* Hf3Se (Cmcm), (010) surface, 10.2 Å film: r²SCAN surface energy σ 2.06 J m⁻²